{"formula": "Sr2ScO3Br", "sg": "P4/nmm", "xc": "r2SCAN+rVV10 shifted to the HSE06 gap", "refractive index at 589 nm (across c)": 1.92, "refractive index at 589 nm (along c)": 1.94}
{"formula": "triclinic C17H12Cl2N2O2S2", "sg": "P-1, no. 2", "xc": "r2SCAN+rVV10", "mean Bader charge (C) [e]": 0.18, "mean Bader charge (H) [e]": 0.09, "mean Bader charge (O) [e]": -1.20, "mean Bader charge (N) [e]": -0.82, "mean Bader charge (S) [e]": 0.17, "mean Bader charge (Cl) [e]": -0.24}
{"formula": "tetragonal ZrGeO4", "sg": "I4_1/amd, no. 141", "xc": "r2SCAN", "elastic constant (C11) [GPa]": 371, "elastic constant (C12) [GPa]": 81.9, "elastic constant (C13) [GPa]": 147, "elastic constant (C33) [GPa]": 441, "elastic constant (C44) [GPa]": 90.6, "elastic constant (C66) [GPa]": 40.2}
{"formula": "hexagonal Ti6InSb2", "sg": "P-62m, no. 189", "xc": "r2SCAN", "wavelength (dip in reflectance) [nm]": 520, "reflectance (dip in reflectance) [%]": 47}
{"formula": "monoclinic AgZn3Ga4", "sg": "C2/m, no. 12", "xc": "r2SCAN", "density [g/cm³]": 7.23}
{"formula": "tetragonal Ce3Ga4Cl", "sg": "I4/mcm, no. 140", "xc": "r2SCAN", "states at the Fermi level per eV per atom of its element (Ce 5d)": 0.39, "states at the Fermi level per eV per atom of its element (Ce 4f)": 0.51, "states at the Fermi level per eV per atom of its element (Ga 4s)": 0.011, "states at the Fermi level per eV per atom of its element (Ga 4p)": 0.16, "states at the Fermi level per eV per atom of its element (Cl 3p)": 0.031}
{"formula": "monoclinic CsTl2UBr6", "sg": "P2_1/c, no. 14", "xc": "r2SCAN+U", "other spins edge below the valence band top [eV]": 1.93, "other spins edge above the conduction band bottom [eV]": 0.06}
{"formula": "monoclinic Ba2TcF8", "sg": "C2/m, no. 12", "xc": "r2SCAN", "electron density of states mass [m_e]": 24, "effective density of conduction states at 300 K [per cm³]": 2.9e+21, "distance to the next conduction band of its spin [eV]": 0.12, "distance to the conduction bottom of the other spin [eV]": 1.14, "hole mass [m_e]": 30, "hole density of states mass [m_e]": 16}